[r2SCAN+rVV10] hexagonal Au₂Bi₂In (#194): imaginary dielectric function ε2 (interband only) at 0.5 eV = 95, imaginary dielectric function ε2 (interband only) at 0.75 eV = 49, imaginary dielectric function ε2 (interband only) at 1 eV = 42, imaginary dielectric function ε2 (interband only) at 1.25 eV = 46, imaginary dielectric function ε2 (interband only) at 1.5 eV = 37, imaginary dielectric function ε2 (interband only) at 2 eV = 20